DFT results

## clean W(110) surface, I atom (bonded to 3 W of the surface; one of 4 alike) of reacted SiI4 (split into Si (on W) and 4 × I (on W)), surface concentration Γ = 0.88 nm⁻²
RPBE ΔSCF on r2SCAN+rVV10 geometries results
remark: its lab check passed, but had no case like this; other products may be lower
I 3d5/2 binding energy (referenced to the Fermi level, calibrated to one measured line): 620.17 eV

## p(2×2) asymmetric-dimer reconstruction of clean Ge(100), I atom (bonded to Ge of the surface) of reacted HI (split into I (on Ge) and H (on Ge)), surface concentration Γ = 0.78 nm⁻²
PBEsol ΔSCF on r2SCAN+rVV10 geometries results
remark: its lab check passed, but had no case like this; other products may be lower
I 3d5/2 BE (vs. E_vac of the adsorbate-free surface, one-point calibration to experiment): 623.97 eV

## clean Cu(111) surface, I atom (bonded to C, and to 3 Cu of the surface) of intact adsorbed CF3I, surface concentration Γ = 1.14 nm⁻²
RPBE ΔSCF on r2SCAN+rVV10 geometries results
remark: its lab check passed, but had no case like this
I 3d5/2 binding energy (referenced to the Fermi level, calibrated to one measured line): 620.18 eV

## hydroxyl-covered monoclinic HfO2(-111) with OH densities of 2.3 nm⁻² (terminal) and 2.3 nm⁻² (bridging), I atom (bonded to Si; one of 2 alike) of intact adsorbed SiI4, surface concentration Γ = 0.76 nm⁻²
HSE06 ΔSCF on r2SCAN+rVV10 geometries results
remark: its lab check passed, but had no case like this; partly dissociated, with a bond stretched by over 18%; at best metastable, as a reacted form is lower
I 3d5/2 BE (vs. E_vac of the adsorbate-free surface, one-point calibration to experiment): 624.95 eV